Calculated properties

[HSE06 ΔSCF on r2SCAN+rVV10 geometries] amorphous HfO2 with 6.7 OH per nm², S atom (bonded to H and C, and to Hf of the surface) of intact adsorbed MeSH, coverage 0.84 per nm² (remark: its lab check passed, but had no case like this; one small patch, and a learned potential made the glass): core-level S 2p3/2 binding energy (from the vacuum level of the adsorbate-free surface, calibrated to one measured line) = 168.53 eV
[HISS] an O vacancy in amorphous Ga-Zn oxide (Ga:Zn = 1:5), 150-atom sample no. 5 (remark: a learned potential made the glass; not checked against measurements): transition level below conduction band (+2/0, between each charge's most stable site) = 0.49 eV